Computed values

Formula	Symmetry	Functional	Result
Ga1 Li2 Na1 Sb2	Pmc2_1	DFT-r2SCAN	dNN(Li–Sb) 2.73 Å; dNN(Ga–Sb) 2.75 Å; dNN(Na–Sb) 3.07 Å
Ca1 Fe6 Mn2 O24 Sr7	Amm2	r²SCAN+U	average QTAIM charge of Sr 1.63 e; average QTAIM charge of Ca 1.64 e; average QTAIM charge of Mn 1.98 e; average QTAIM charge of Fe 1.97 e; average QTAIM charge of O -1.20 e